{"compound": "Ni2Ru5Si4", "space_group": "P3m1, no. 156", "method": "vdW-DF3-opt2", "calculated bandgap energy [eV]": 0.0}
{"compound": "Bi4SiSe8", "space_group": "F-43m", "method": "SevenNet-0 (machine-learned potential)", "remark": "without LO-TO splitting", "highest Γ-point phonon frequency [cm⁻¹]": 326}
{"compound": "K6AsBi", "space_group": "P-6m2, no. 187", "system": "-0.5% isotropic strain within the (10-10) plane", "method": "hybrid DFT (HSE06)", "calculated smallest valence-to-conduction band gap at the same k-point [eV]": 0.558, "strain energy E_s [meV/atom]": 0.205, "average in-plane normal stress (+ tensile, − compressive) [GPa]": -0.126}
{"compound": "Ag3Na3Sb2", "space_group": "R-3m, no. 166", "method": "GW (G₀W₀@r2SCAN)", "calculated smallest valence-to-conduction band gap at the same k-point [eV]": 0.994, "median energy of optical transitions [eV]": 2.495}
{"compound": "Ag2Pd5Se", "space_group": "I4mm, no. 107", "system": "lattice fixed to that of Pd5Ag2Te", "method": "DFT (r2SCAN)", "bulk modulus B [GPa]": 108}
{"compound": "Tl2CrF6", "space_group": "P-3m1", "method": "DFT (r2SCAN)", "DOS spin polarization near E_F [%]": 100, "largest on-site spin moment [μB]": 1.874}
{"compound": "Co2Ni3Mn", "space_group": "Amm2, no. 38", "method": "DFT (r2SCAN)", "net magnetic moment μ [Bohr magnetons per atom]": 1.5}
{"compound": "Bi2Sc2Sb2S9", "space_group": "Cm, no. 8", "method": "r2SCAN+rVV10", "remark": "doubtful: it includes the strain energy of another functional's geometry", "formation enthalpy [eV per atom]": -1.0}
{"compound": "TaAg3SSe3", "space_group": "R3m, no. 160", "system": "-2% isotropic strain within the (11-20) plane", "method": "DFT (r2SCAN)", "orientationally averaged effective hole mass (harmonic average) [m0]": 0.679, "strain energy E_s [meV/atom]": 2.936, "average in-plane normal stress (+ tensile, − compressive) [GPa]": -0.778}
{"compound": "Ag3Mg5", "space_group": "Cmmm, no. 65", "method": "DFT (PBEsol)", "formation enthalpy [eV per atom]": -0.2}
{"compound": "ZnMgCa2N", "space_group": "P4/mmm, no. 123", "method": "hybrid DFT (HSE06)", "calculated bandgap energy [eV]": 0.0}
{"compound": "AlGaCu2Se4", "space_group": "Aem2, no. 39", "system": "+3.6% isotropic strain within the (001) plane", "method": "SG4", "mean atomic volume [Å³/atom]": 22}
{"compound": "Al2GaAs3", "space_group": "P3m1, no. 156", "system": "+1.2% isotropic strain within the (0001) plane", "method": "DFT (r2SCAN)", "CBM effective mass [m0]": 0.11}
{"compound": "quaternary Heusler CoFeCrGe", "method": "DFT (r2SCAN)", "N(E) within ~0.2 eV of E_F [states/eV per atom]": 0.525, "⟨v_F⟩ [10⁵ m/s]": 1.868, "DOS spin polarization near E_F [%]": 94.41, "Voigt–Reuss–Hill shear modulus [GPa]": 66.96, "aggregate Young's modulus Y (VRH) [GPa]": 180.8, "c11 [GPa]": 225.7}
{"compound": "Pd8Ta", "space_group": "I4/mmm, no. 139", "method": "DFT (r2SCAN)", "bulk modulus B [GPa]": 199}
{"compound": "WSrBa2O6", "space_group": "C2/m, no. 12", "system": "+0.75% isotropic strain within the (010) plane", "method": "PET-OMAD-S (machine-learned potential)", "strain energy E_s [meV/atom]": 1.041, "average in-plane normal stress (+ tensile, − compressive) [GPa]": 1.385}